Calculated properties

monoclinic HfO2 [P2_1/c, No. 14], C_O-Sc_Hf associate, lowest formation energy configuration for each q / HSE06 (remark: the spin is unsure; the supercell may bias an open shell's anisotropy; its two charges lie on unlike sites or axes; not checked against measurements) / defect level E(+2/+1) − E_v, hydrostatic strain with ΔV/V₀ = -1.5% 3.128 eV / defect level E(+2/+1) − E_v, hydrostatic strain with ΔV/V₀ = +1.5% 3.048 eV / (+2/+1) charge transition level above the VBM at -2% biaxial strain in the (001) plane 3.036 eV / (+2/+1) charge transition level above the VBM at +2% biaxial strain in the (001) plane 3.240 eV / thermodynamic transition level ε(+2/+1) relative to the valence band maximum, uniaxial stress along [100] giving -1% strain 3.126 eV / thermodynamic transition level ε(+2/+1) relative to the valence band maximum, uniaxial stress along [100] giving +1% strain 3.039 eV
O4SiZr [I4_1/amd, No. 141], Al_Si-P_Si associate, lowest formation energy configuration for each q / HSE06 (remark: the supercell may bias an open shell's anisotropy; not checked against measurements) / defect level E(+1/0) − E_v, hydrostatic strain with ΔV/V₀ = -1.5% 0.387 eV / defect level E(+1/0) − E_v, hydrostatic strain with ΔV/V₀ = +1.5% 0.416 eV / (+1/0) charge transition level above the VBM at -2% biaxial strain in the (001) plane 0.360 eV / (+1/0) charge transition level above the VBM at +2% biaxial strain in the (001) plane 0.425 eV / (+1/0) charge transition level above the VBM at -1% strain under uniaxial stress along [100], most favorable defect orientation 0.427 eV / (+1/0) charge transition level above the VBM at +1% strain under uniaxial stress along [100], most favorable defect orientation 0.445 eV
bixbyite In2O3 [Ia-3, No. 206], N_O-Ti_In associate, lowest formation energy configuration for each q / HSE06 (remark: the supercell may bias an open shell's anisotropy; not checked against measurements) / defect level E(+3/+2) − E_v, hydrostatic strain with ΔV/V₀ = -1.5% 0.976 eV / defect level E(+3/+2) − E_v, hydrostatic strain with ΔV/V₀ = +1.5% 1.179 eV / (+3/+2) transition level above the valence band maximum under -2% biaxial (001) in-plane strain, for the lowest-energy orientation 0.950 eV / (+3/+2) transition level above the valence band maximum under +2% biaxial (001) in-plane strain, for the lowest-energy orientation 1.201 eV / (+3/+2) charge transition level above the VBM at -1% strain under uniaxial stress along [110], most favorable defect orientation 1.046 eV / (+3/+2) charge transition level above the VBM at +1% strain under uniaxial stress along [110], most favorable defect orientation 1.089 eV